N-for-O substitution with extra F near the interface of a-SiO2 capping a-InGaZnO4 (model 2), 3.5 Å deep in a-InGaZnO4, measured from interface 1 by TASK (remark: one site in one model; includes a wider rearrangement of the stack; an unsure charge correction; the same calculation in HSE06 missed its lab check) → (+3/+1) charge transition level above the a-InGaZnO4 VBM 1.41 eV, (+3/-2) charge transition level above the a-InGaZnO4 VBM 1.32 eV
polar orthorhombic ZrO2 (space group Pca2₁), (011) layer strained biaxially by 0%, no domain walls, long axis as 1 and polarization direction as 3, fluorite taken as the nonpolar reference by LDA (remark: not checked against measurements) → piezoelectric constant e33 -1.78 C/m2, piezoelectric constant e31 -1.21 C/m2, piezoelectric constant e32 -1.72 C/m2, piezoelectric constant e15 -0.19 C/m2, piezoelectric constant e24 0.77 C/m2
the gas-phase reaction ZrH4 + NH3 → ZrH3(NH2) + H2 by r²SCAN-D4//PBE0-D3(BJ) (remark: not checked against measurements; the reactants first form a complex; the barrier from the reactants' complex may be much higher) → HTS − ΣH(separated reactants) at 298 K, one step -44.6 kJ mol⁻¹
4H-SiC (P63mc), P on C's site next to a vacancy of C, 4H polytype, charge 0, spin 1/2, on the hexagonal site of C and the quasi-cubic site of C, about Cs symmetry, nucleus: Si with 2 C at 1.95 Å, 1 P at 2.26 Å and 1 Si at 2.37 Å, 2.83 Å from the atom with the most spin by r²SCAN on HSE06 geometries (remark: this charge is never the stable one; the isotropic part lacks core polarization) → isotropic HFCC of ²⁹Si 9.85 MHz, A_dip(²⁹Si) (A∥ = A_iso + 2A_dip) -4.84 MHz
L12 Al3Lu, J ∥ [001] on (110), single crystal, Fuchs-Sondheimer-type diffuse surfaces with p = 0 by r²SCAN + a Boltzmann size-effect model (remark: not checked against measurements; its bulk resistivity comes from a calculation that missed its lab check) → ρ(295 K) of a square wire, w = h = 5 nm 39.2 μΩ cm, ρ(295 K) of a square wire, w = h = 10 nm 22.8 μΩ cm, ρ(295 K) of a square wire, w = h = 20 nm 14.5 μΩ cm
Ge–O bond cleavage in Ge(OGeH3)(OH)2-OGeH3 (a cluster model of GeO2) by HF in aqueous solution, 3 additional explicit H₂O, etchant at 1 mol L⁻¹, associative reaction path by r²SCAN-D4/SMD//B3LYP-D4 (remark: this method missed its lab check) → ΔGRC relative to isolated reactants (T = 25 °C) 5.6 kJ mol⁻¹, G(TS1) − ΣG(isolated reactants) at 25 °C (Ge–F bond formation and 2 H transfers) 31.9 kJ mol⁻¹, ΔG(INT1, adduct) at 25 °C relative to separated reactants 5.4 kJ mol⁻¹, ΔG of TS2 vs. separated reactants (H transfer, 25 °C) 9.6 kJ mol⁻¹, relative Gibbs energy of the adduct INT2 (25 °C, separated reactants as zero) 2.8 kJ mol⁻¹, relative Gibbs energy of TS3 (Ge-O scission, 25 °C, separated reactants = 0) 24.6 kJ mol⁻¹
Br adsorbed on clean Ge(100)-p(2×2) with tilted dimers, 9.4 atoms/nm², lateral cell area of 1.28 nm² by r²SCAN+rVV10 (remark: a rebuilt layer, which a real surface needn't reach) → pre-modification mean Bader charge of surface Ge that becomes bonded to 1 added Br 0.05 e, Q_Bader (mean, after modification) of surface Ge bonded to 1 added Br 0.42 e, ⟨d(Ge–Ge)⟩ of the intact back bonds before modification for surface Ge bonded to 1 of the added Br atoms 2.495 Å, mean Ge–Ge back-bond length after modification, intact back bonds of surface Ge bonded to 1 added Br 2.497 Å
interstitial O in amorphous In-Ga-Zn oxide (In:Ga:Zn = 4:1:1), at a site where it rests at charge 0 as a peroxide ion, with O bonded to Zn at 2.08 Å, In at 2.16 Å, and O bonded to In at 2.18 Å, In at 2.31 Å, Zn at 2.36 Å by r2SCAN (remark: a learned potential made the glass; not checked against measurements, and a related check on crystals missed; the RPA puts such levels lower in energy; one site in one model) → trap depth Ec − Et (0/-2) 0.38 eV
oxygen vacancy (V_O) close to the interface between amorphous Al2O3 and amorphous InGaZnO4, 1.6 Å into the amorphous InGaZnO4 from interface 2, total charge 0, reaction: the O vacancy + H2 → 2 H on its cations by r2SCAN (remark: one path at one site in one model; only H's modes are counted; not checked against measurements) → ΔZPE of the forward barrier for H -0.119 eV, ZPE correction to the forward barrier (D) -0.085 eV, zero-point correction to the reverse barrier with hydrogen -0.074 eV, ZPE correction to the reverse activation energy (D) -0.052 eV, zero-point vibrational energy (ZPVE) correction to the energy of reaction, with H -0.046 eV, ΔZPE of reaction for D -0.032 eV
the gas-phase dissociative ionization e⁻ + CF3CH=CF2 → CF3CHCF + F⁺ + 2 e⁻, parent molecule: 1,1,3,3,3-pentafluoropropene by CCSD(T)//ωB97X-D3(BJ) → 0 K thermochemical threshold energy 22.78 eV
gaseous AlCl2(NMe3), name: dichloro(trimethylamine)aluminium by binary-encounter-Bethe (BEB) theory on Hartree-Fock orbitals with an ωB97M-V threshold (remark: not checked against measurements) → electron collisional ionisation rate coefficient in a Maxwellian plasma with kT_e = 2 eV 1e-15 m³/s, electron collisional ionisation rate coefficient in a Maxwellian plasma with kT_e = 3 eV 5.5e-15 m³/s, electron collisional ionisation rate coefficient in a Maxwellian plasma with kT_e = 5 eV 2.9e-14 m³/s, electron collisional ionisation rate coefficient in a Maxwellian plasma with kT_e = 10 eV 1.4e-13 m³/s
surface-bound O atom on the Si-terminated CoSi2(111) slab, weakest-bound of 5 O_ads per cell (10.1 nm⁻²), lowest-energy site, the rest coadsorbed by rev-vdW-DF2 (remark: the layer reconstructs the surface, and other reconstructions may be lower; metastable, as a structure with a displaced host atom lies lower) → frequency ν of the softest of the three localized O modes with the host held fixed 258 cm-1, O local vibrational mode (LVM) frequency, middle of three, host frozen 460 cm-1, wavenumber ν̃ of the highest of three localised oxygen vibrations in a static lattice 718 cm-1
NbN/o-HfO2/NbN stack in short circuit ((001)-oriented Pca2_1 film, Nb-terminated (111) electrodes), thickness: 8 cation planes, electrodes: NbN (B1) strained to the film, model: abrupt single-domain, P reference: cubic fluorite by spin-polarized r²SCAN+rVV10 on geometries relaxed without spin (remark: the same calculation in HSE06 missed its lab check) → electron Schottky barrier height with polarization pointing away from the interface 1.39 eV, n-type Schottky barrier with polarisation pointing towards the interface 2.04 eV, hole SBH at the interface on the tail side of the polarization vector 3.62 eV, p-type Schottky barrier with polarisation pointing towards the interface 2.97 eV
silicon dangling bond backed by two Si and one Ge near the interface of HfO2/SiO2 on Si0.75Ge0.25(001) biaxially strained to Si, 0.4 Å into the Si0.75Ge0.25 from interface 1, the upper (001) face of Si0.75Ge0.25 against SiO2, total charge 0, reaction: Si-H → bare Si + H in a nearby bond by RPBE + transition-state theory with a kT/h prefactor (remark: one path at one site in one model; the products have a lower arrangement; the same calculation in HSE06 missed its lab check) → log10 of the backward rate constant in s⁻¹, including ZPE correction, at 125 °C 8.0, log10 of the backward rate constant in s⁻¹, including ZPE correction, at 400 °C 10.2
amorphous SiO2 with 4.1 OH per nm², reaction O-H* + Hf(NMe2)4 → O-Hf(NMe2)3* + HNMe2 (Hf(NMe2)4 = tetrakis(dimethylamido)hafnium) at a full inhibitor layer of bis(dimethylamino)dimethylsilane (bound by SiMe2(NMe2)2 + H* → SiC4H12N* + C2H7N; 2.1 per nm²), less one molecule per cell,, 1.45 nm² cell, gas at 10 Pa by transition-state theory on rev-vdW-DF2//r²SCAN+rVV10 (remark: not checked against measurements; one patch of a glass that a learned potential made; the reference layer relaxed to a lower form; the slab has a lower form; with estimated vibrations) → activation energy from the local Arrhenius slope for gaseous product desorption at 250 °C 0.40 eV, log10[k_des(product) (s⁻¹)] at 250 °C 13.0
Ruddlesden-Popper Sr3Ti2O7 with 2 Ca for Sr in 2 formula units, lowest arrangement found, stress-free, space group Cc, the ideal Ruddlesden-Popper cell's axes a ≤ b, single domain at 0 K and fixed strain by LDA (remark: the same calculation in r2SCAN+rVV10 missed its lab check; the cell is polar, so this may be a frozen ferroelectric's response) → smallest principal static dielectric constant εs,min 26.5, intermediate principal static dielectric constant 68.3, static dielectric constant εs (largest principal component) 74.3
parallel-plate capacitor of wurtzite-type Al0.67Sc0.33N(0001) with both Pt(111) plates grounded, 8 cation planes thick, ordered alloy with zigzag chains of the rarer cation, fcc Pt strained to fit the film, abrupt single-domain model, with 2/3 N added for each outermost cation at its top interface, polarized away from the top interface by RPBE on r²SCAN+rVV10 geometries (remark: not checked against measurements; an electrode reconstructed) → Δ(E_CBM − EF) at the top interface relative to the stoichiometric termination 0.43 eV
gaseous GePhCl3, name: trichloro(phenyl)germane by ωB97M-V//ωB97X-D3(BJ) → change in cation energy upon geometry optimization from the neutral structure -0.23 eV
splitting of chemisorbed SiCl3F into adsorbed SiCl2F and a chlorine adatom on Si-terminated C54-type TiSi2(111) by optB88-vdW//rev-vdW-DF2 (remark: the same calculation in rev-vdW-DF2 missed its lab check) → energy barrier for the surface reaction from the adsorbed initial state 0.76 eV, transition-state energy relative to the gas-phase reactant 0.28 eV
2H-phase WSe2 (P63/mmc) with 2% V-for-W substitution (dopant concentration 3.2×10²⁰ cm⁻³), ordered uncharged dopants in a bulk layered crystal, r2SCAN+rVV10-optimized lattice of the undoped material, spin-orbit effects ignored by TASK on r²SCAN+rVV10 geometries (remark: not checked against measurements) → Fermi-surface band velocity as a fraction of the undoped band's, corrected for folding by the dopant superlattice 0.94, unfolded spectral weight at the Fermi wave vector kF 73 %, projection of the band onto V atoms at the Fermi surface 12 %, fraction of the band on the replaced host atom prior to doping, at the Fermi surface 1.4 %
amorphous indium gallium zinc oxide with an atomic ratio of In:Ga:Zn = 5:1:3, O atom (of a hydroxyl; neighbours Ga at 1.96 Å (which has 4 O), In at 2.27 Å (6 O), In at 2.30 Å (6 O); H at 1.001 Å; 1.0 Å from the defect) at interstitial H (charge +1; as a hydroxyl; nearest metals Zn at 2.4 Å, In at 2.6 Å, Ga at 2.6 Å, In at 2.8 Å and In at 3.1 Å), broadened by 1 eV, energy scale aligned to the experimental peak of ZnO by r²SCAN with half a core hole (remark: not checked against measurements; a learned potential made the glass) → X-ray absorption cross-section σ at O K-edge peak 1 of 2 0.89 Mb, O K-edge XAS intensity at the top of peak 2 of 2 (as a cross section) 1.53 Mb
CHF3 adsorbed on bare bixbyite In2O3(111), coverage 0.56 per nm², intact by rev-vdW-DF2//r²SCAN+rVV10 (remark: not checked against measurements) → binding energy to the surface (negative if bound) -0.43 eV
gas-phase reaction Mo(O)Me4 → Mo(O)Me3 + Me by a collision-limit estimate on ωB97M(2)//PBE0-D3(BJ) (remark: not checked against measurements) → log10(k∞,max/s⁻¹) at 200 °C 3.0, log10(k∞,max/s⁻¹) at 300 °C 5.8, log10(k∞,max/s⁻¹) at 400 °C 7.8
gaseous IrO2Cl2, name: dichlorodioxoiridium by r²SCAN-D4//ωB97X-D3(BJ) (remark: not checked against measurements; the double hybrid and the other functionals disagree) → IE_v 9.76 eV, vertical detachment energy (VDE) of the anion 4.67 eV